formula & system & functional & remark & result \\
\hline
amorphous SiOCN with 11% H (modelled as Si40O40N18C10H14) & reaction Si-C + H2S → Si-SH + H-C of one molecule with one Si-C bond, at one 1.86 Å bond picked as typical, with the attacked Si bonded to 2 O, 1 N and 1 C, and the leaving C to 2 H and 2 Si at angles of 109°, 110° and 112° to the bond, in the product & r2SCAN+rVV10 & the glass is a bond-switching model & Bader charge of the attacked Si 3.10 e; Bader charge of the leaving C -0.75 e; Bader charge of the molecule's S -0.68 e; Bader charge of the transferred H 0.04 e \\
hydrogenated a-Si containing 10 atomic percent hydrogen (represented by H$_{12}$Si$_{108}$) & reaction Si-Si + HBr → Si-Br + H-Si of one molecule with one Si-Si bond, at one 2.33 Å bond picked for a low transition state, with the attacked Si bonded to 4 Si, and the leaving Si to 4 Si at angles of 89°, 111° and 134° to the bond, with the molecule beside it, before it reacts & r2SCAN+rVV10 & a learned potential made the glass & Bader charge of the attacked Si -0.03 e; Bader charge of the leaving Si 0.02 e; Bader charge of the molecule's Br -0.20 e; Bader charge of the transferred H 0.12 e \\
ZrSiO$_{4}$ glass & reaction Si-O + H2 → Si-H + H-O of one molecule with one Si-O bond, transition state, 1.67 Å bond chosen as representative, attacked SiO_4 site, leaving O bound to 1 Si and 2 Zr at 126° and 129° to the reacting bond & r2SCAN+rVV10 & a learned potential made the glass & Bader charge of the attacked Si 3.16 e; Bader charge of the leaving O -1.28 e; Bader charge of the molecule's attacking H -0.31 e; Bader charge of the transferred H 0.24 e \\
HfSiO$_{4}$ glass & reaction Si-O + H2S → Si-SH + H-O of one molecule with one Si-O bond, one representative 1.66 Å bond, the attacked silicon having 4 O neighbours and the leaving O having 1 Si and 2 Hf neighbours at 100° and 101° from the bond, pre-reaction complex & r2SCAN+rVV10 & a learned potential made the glass & Bader charge of the attacked Si 3.21 e; Bader charge of the leaving O -1.45 e; Bader charge of the molecule's S 0.12 e; Bader charge of the transferred H -0.02 e \\
hydrogenated amorphous silicon carbide (SiC:H) with 42% H (modelled as Si40C44H60) & reaction Si-C + H2S → Si-SH + H-C of one molecule with one Si-C bond, at one 1.86 Å bond picked as typical, with the attacked Si bonded to 1 H and 3 C, and the leaving C to 4 Si at angles of 95°, 104° and 109° to the bond, in the product & r2SCAN+rVV10 & the glass is a bond-switching model & Bader charge of the attacked Si 2.66 e; Bader charge of the leaving C -1.95 e; Bader charge of the molecule's S -0.63 e; Bader charge of the transferred H -0.07 e \\
Si$_{2}$N$_{2}$O glass & reaction Si-O + CH3OH → Si-OCH3 + H-O of one molecule with one Si-O bond, at one 1.63 Å bond picked for a low transition state and for a low product, with the attacked Si bonded to 3 O and 1 N, and the leaving O to 2 Si at an angle of 120° to the bond, at the transition state & r2SCAN+rVV10 & a learned potential made the glass; the attacked bond doesn't fully break & Bader charge of the attacked Si 3.21 e; Bader charge of the leaving O -1.57 e; Bader charge of the molecule's O -1.37 e; Bader charge of the transferred H 0.65 e \\
B/P co-doped amorphous silica (3 B and 2 P per 14 Si, Si$_{28}$B$_{6}$P$_{4}$O$_{75}$ supercell) & reaction Si-O + HBr → Si-Br + H-O of one molecule with one Si-O bond, at one 1.6 Å bond picked for a low product, with the attacked Si bonded to 4 O, and the leaving O to 1 B and 1 Si at an angle of 140° to the bond, in the product & r2SCAN+rVV10 & the glass is a bond-switching model & Bader charge of the attacked Si 3.16 e; Bader charge of the leaving O -1.50 e; Bader charge of the molecule's Br -0.68 e; Bader charge of the transferred H 0.67 e \\
silicon-rich hydrogenated amorphous silicon nitride (SiN:H) with 13% H (modelled as Si52N56H16) & reaction Si-Si + HCl → Si-Cl + H-Si of one molecule with one Si-Si bond, at one 2.41 Å bond picked as typical, with the attacked Si bonded to 1 H, 2 N and 1 Si, and the leaving Si to 3 N and 1 Si at angles of 107°, 110° and 111° to the bond, with the molecule beside it, before it reacts & r2SCAN+rVV10 & the glass is a bond-switching model & Bader charge of the attacked Si 2.14 e; Bader charge of the leaving Si 2.37 e; Bader charge of the molecule's Cl -0.48 e; Bader charge of the transferred H 0.35 e \\
amorphous SiBCN network in which 8% of the atoms are hydrogen (simulation cell Si$_{28}$B$_{24}$N$_{54}$C$_{8}$H$_{10}$) & reaction Si-N + CH3OH → Si-OCH3 + H-N of one molecule with one Si-N bond, single representative site, r(Si–N) = 1.75 Å, 4 N on the target Si, 3 Si on the leaving N, angles to the bond 99°/125°, before the molecule is introduced & r2SCAN+rVV10 & the glass is a bond-switching model & Bader charge of the attacked Si 3.11 e; Bader charge of the leaving N -2.32 e \\